r²SCANh predicts that AuIn5Se8 (P-42m) has a volume of 28.6 Å³ per atom.
r²SCAN gives Ir2ZrSi (Cmcm, #63) a net moment of 0.00 μB per atom.